Simulation summary

monoclinic CsBaSbP$_{6}$ (space group P2$_{1}$/m), non-spin-polarized
functional: r²SCAN+rVV10
calculated VBM–CBM gap: 1.7 eV